We ran PBEsol (partly with r²SCAN force constants) + T-matrix and Boltzmann transport on Hf on C's site in 3C-SiC (F-43m) (neutral, Hf relaxed off the site, like an interstitial beside a vacancy, 1e20 defects/cm³) (remark: the same calculation in r2SCAN missed its lab check; from a small supercell, whose images affect the defect strongly) and found that its average defect scattering rate of 2 THz phonons from the force-constant difference alone is 0.66 ns⁻¹, its average defect scattering rate of 3 THz phonons from the force-constant difference alone is 5.7 ns⁻¹, its average defect scattering rate of 4 THz phonons from the force-constant difference alone is 110 ns⁻¹, its average defect scattering rate of 6 THz phonons from the force-constant difference alone is 160 ns⁻¹, its average defect scattering rate of 8 THz phonons from the force-constant difference alone is 170 ns⁻¹ and its average defect scattering rate of 12 THz phonons from the force-constant difference alone is 150 ns⁻¹.